DFT results

Task: estimate the HSE06 result for a (100)-oriented C7H9BrCuN surface (C2/c, monoclinic) (2 H termination above 2 H and 2 C, from the bulk band edges).
Answer: conduction band minimum below the vacuum level 2.3 eV

Q: What does r2SCAN give for a (110)-oriented Ta5Si surface (Cmmm, orthorhombic) (half a layer of Si termination above Ta)?
A: The vertical relaxation of surface silicon (negative towards the centre of the slab) is -0.42 Å.

Q: What does r²SCAN with HSE06 band edges give for a Ni-on-Mg substitution in spinel Y2MgS4?
A: The 0–0 transition energy for electron capture starting from charge state +1 is 2.26 eV, the reorganization energy for electron capture by the q = +1 defect is 0.53 eV, the mean phonon energy Eph for capture of an electron by the +1 charge state is 35 meV, the lower limit on the Huang–Rhys factor for electron capture by a center of charge +1 is 15.2, the classical energy barrier to non-radiative electron capture by the defect in charge state +1 is 1.43 eV and the PL peak position for radiative electron capture by the +1 charge state is 1.73 eV.

Task: estimate the r²SCAN+rVV10 with HSE06 band edges result for K on Ba's site in Ba2OTe (P4/nmm) (site 2a at 0.75 0.25 0) (remark: further charges may be stable).
Answer: (0/−) charge transition level above the VBM 0.25 eV and (0/−) charge transition level below the CBM 2.36 eV